Simulation summary

B3LYP run on Si₁₅CS₃₂ (I-4, no. 82) finished: density = 2.15 g/cm³, energy above competing phases = 119 meV/atom
r2SCAN+rVV10 run on MnRh₇Se₃₆Cl₂₄ (P1, no. 1) (remark: the magnetic order is undecided) finished: largest atomic moment = 3.60 μB, magnetisation = 0.03 T, lead of parallel spins over the best other order = 0.0 meV per magnetic atom
the study of doping limits (r2SCAN+rVV10, against HSE06's band edges) run on dehydroxylated pyrophyllite (Al₂Si₄O₁₁) (P-1, no. 2) finished: n-type doping limit below the conduction-band bottom = 1.60 eV, p-type doping limit above the valence-band top = 1.03 eV
HSE06 hybrid DFT run on Bi2WO6 (Aea2) finished: computed band gap = 3.32 eV
r2SCAN+rVV10 run on PbSn2As2 (R-3m), (01-18) surface finished: surface energy = 0.51 J/m²
r2SCAN+rVV10 run on Ca4IrO6 (R-3c) finished: shear modulus = 50 GPa, Young's modulus = 131 GPa
r2SCAN meta-GGA run on Ir₃Si₅ (P2₁/c, no. 14) finished: density = 10.07 g/cm³, energy above competing phases = -48 meV/atom, cohesive energy = 6.25 eV/atom; vs observed: density = 10.17 g/cm³ (monoclinic)
the study of doping limits (r2SCAN+rVV10, against HSE06's band edges) run on Cu₂CdSnSe₂S₂ (C2, no. 5) finished: n-type doping limit below the conduction-band bottom = 0.24 eV, p-type doping limit above the valence-band top = 0.07 eV
r2SCAN+U run on La₃U₂O₁₀ (Cm, no. 8), neutral O vacancy (V_O), μ_O at the O-rich limit finished: formation energy = 1.57 eV
derived from a search for surface states (r2SCAN+rVV10) run on HgZn2S3 (Cc) (remark: may differ on a face or cut of like energy) finished: share of the crystal's semilocal gap that the face keeps = 97 %
HSE06 hybrid DFT run on orthorhombic perovskite NdLuO₃ (remark: 4f levels left out) finished: computed least direct gap = 6.16 eV, computed band gap with spin-orbit coupling = 6.02 eV
r2SCAN meta-GGA run on Hf2ZnB2 (P-6m2) finished: shear modulus = 56 GPa, Young's modulus = 150 GPa
r2SCAN+U run on Ho₃CrO₆ (R-3, no. 148) finished: shear modulus = 70 GPa, Young's modulus = 184 GPa
r2SCAN+rVV10 run on antiperovskite Mn₃ZnN (Pm-3m, no. 221) finished: formation energy = -0.39 eV per atom
r2SCAN meta-GGA run on Ta2MoOs (Fm-3m), (331) surface finished: work function = 4.19 eV
r2SCAN+rVV10 run on BaGa₂As₂ (P2₁/c, no. 14) finished: formation energy = -0.81 eV per atom